Computed values

When Au<sub>3</sub>Ni<sub>12</sub>Co (#123) (at the lattice parameters of CoNi<sub>12</sub>Cu<sub>3</sub>) is calculated with r²SCAN, the density of electronic states g(E) within roughly 0.4 eV on either side of the Fermi level is 1.085 states/eV per atom, the spin polarization near E<sub>F</sub> is -72.40 %, the Voigt–Reuss–Hill shear modulus is 118.7 GPa, the polycrystalline Young's modulus (Hill) is 318.7 GPa, the elastic modulus C<sub>11</sub> is 429.8 GPa and the elastic modulus C<sub>12</sub> is 290.3 GPa.
When Al<sub>5</sub>Ti<sub>4</sub>Cu (#123) (+0.75% shear deformation between [001] and [110]) is calculated with HSE, the density of electronic states g(E) within roughly 0.2 eV on either side of the Fermi level is 0.484 states/eV per atom, the E<sub>strained</sub> − E<sub>unstrained</sub> is 0.328 meV atom⁻¹ and the shear stress is 0.917 GPa.
We ran r²SCAN on TaAsSe (#129) and found that its density of electronic states g(E) within roughly 0.2 eV on either side of the Fermi level is 0.667 states/eV per atom.
When Pt<sub>4</sub>MgEu<sub>3</sub> (#123) is calculated with GGA-PBEsol, the lowest zone-center optical phonon frequency (negative if imaginary) is 39.36 cm-1.
We ran GGA-PBEsol on SnCaS<sub>3</sub> (#63) (at the lattice parameters of SrSnS<sub>3</sub>) and found that its Voigt–Reuss–Hill shear modulus is 25.99 GPa, its polycrystalline Young's modulus (Hill) is 65.57 GPa, its Poisson's ratio ν<sub>H</sub> in the Hill approximation is 0.262, its longitudinal sound velocity v<sub>l</sub> (polycrystalline) is 4.618 km/s and its v<sub>t</sub> (polycrystal) is 2.624 km/s.
We ran PBEsol0 on RuSbP (#31) and found that its volume is 17 A^3/atom.
We ran GGA-PBEsol on Hg<sub>2</sub>SnZn<sub>3</sub>S<sub>6</sub> (#1) and found that its Debye temperature from elastic constants is 164.7 K.
We ran r²SCAN on spinel Ni<sub>2</sub>GeO<sub>4</sub> (at a pressure of 5 GPa) and found that its net magnetization is 0.6 Bohr magnetons per atom.
We ran HSE on Ge₂Zn₂STe₃ (P4/mmm, no. 123) and found that its calculated bandgap is 0.0 eV.
We ran GGA-PBEsol on MoMg<sub>2</sub>O<sub>4</sub> (#15) (remark: doubtful) and found that its orientationally averaged effective hole mass (harmonic average) is 3.829 mₑ.
We ran optB88-vdW on Co<sub>3</sub>Mn (#194) and found that its calculated bandgap is 0.0 eV.
We ran PET-OMat-S (machine-learned potential) on Ga<sub>2</sub>ZnRh<sub>2</sub>La<sub>3</sub> (#8) and found that its Voigt–Reuss–Hill shear modulus is 13.72 GPa, its polycrystalline Young's modulus (Hill) is 38.03 GPa, its max. Γ phonon freq. (computed cell) is 167.1 cm-1, its relative energy E<sub>rel</sub> (reference: Amm2 ordering) is -2.799 meV atom⁻¹, its Poisson's ratio ν<sub>H</sub> in the Hill approximation is 0.386 and its longitudinal sound velocity v<sub>l</sub> (polycrystalline) is 3.183 km/s.
When CoIrNi2Si4 (Pmm2) is calculated with PET-OMat-S (machine-learned potential) (remark: without LO-TO splitting), the highest optical phonon frequency at Γ is 413 cm-1.
We ran PET-OMat-S (machine-learned potential) on GeSi<sub>5</sub> (#13) and found that its formation energy per atom is 0.0 eV/atom.
When ordered KGaI<sub>0.5</sub>Br<sub>2.5</sub> (#1) is calculated with GGA-PBEsol, the volume is 33 A^3/atom.
When Cu3AsS4 (Amm2) is calculated with r2SCAN+D4, the density of electronic states g(E) within roughly 0.4 eV on either side of the Fermi level is 0.501 states/eV per atom.
We ran DFT-LDA on MoVTiN<sub>3</sub> (#156) and found that its formation energy per atom is -1.4 eV/atom.
We ran DFT-LDA on Pd<sub>5</sub>Cu<sub>2</sub> (#12) and found that its density of electronic states g(E) within roughly 0.2 eV on either side of the Fermi level is 1.251 states/eV per atom.
When C<sub>12</sub>H<sub>14</sub>N<sub>4</sub>O<sub>6</sub>Cd (#2) is calculated with rVV10 (remark: without LO-TO splitting), the highest optical phonon frequency at Γ is 3300 cm-1.
When LuAsO<sub>3</sub> (#160) is calculated with GGA-PBEsol, the calculated bandgap is 4.0 eV.
We ran PBEsol+DMFT on Y2PdMn3Al4 (P-4m2) and found that its calculated bandgap is 0.0 eV.
When Pb3STeSe (C2/m) (+2.4% biaxial strain in the (100) plane) is calculated with r²SCAN (remark: doubtful), the orientationally averaged effective hole mass (harmonic average) is 0.159 mₑ.
When CsMnCl3 (Pm-3m) is calculated with GGA-PBEsol (remark: doubtful), the electron effective mass m* is 3.71 mₑ.
We ran PET-OMat-S+D3(BJ) (machine-learned potential) on C2H8N4O3 (P21/c) (remark: without LO-TO splitting) and found that its highest optical phonon frequency at Γ is 3439 cm-1.
We ran PET-OMat-S (machine-learned potential) on CaLiBi (P4/nmm) and found that its volume is 27 A^3/atom.
When GeSc2S4 (Cccm) is calculated with DFT-LDA, the electron effective mass m* is 0.49 mₑ.
When Ga<sub>2</sub>S<sub>2</sub>Te (#166) is calculated with rev-vdW-DF2 (remark: without LO-TO splitting), the highest optical phonon frequency at Γ is 307 cm-1.
We ran r²SCAN on Al<sub>5</sub>Cu<sub>3</sub>Ru (#119) and found that its volume is 15 A^3/atom.
When ordered ZrPtSe<sub>3.5</sub>Te<sub>0.5</sub> (#156) is calculated with r2SCAN+D3(BJ), the volume is 24 A^3/atom.
We ran PET-OMat-S (machine-learned potential) on AlGa<sub>3</sub>BAs<sub>5</sub> (#160) and found that its Voigt–Reuss–Hill shear modulus is 41.98 GPa, its polycrystalline Young's modulus (Hill) is 104.4 GPa, its elastic modulus C<sub>11</sub> is 123.3 GPa, its elastic modulus C<sub>12</sub> is 40.42 GPa, its elastic modulus C<sub>13</sub> is 32.29 GPa and its elastic modulus C<sub>33</sub> is 154.1 GPa.
We ran r2SCAN+rVV10 on CuV<sub>7</sub> (#139) and found that its calculated bandgap is 0.0 eV.
When Ag<sub>2</sub>Au<sub>6</sub>Mn (#12) is calculated with r2SCAN+rVV10, the net magnetization is 0.5 Bohr magnetons per atom.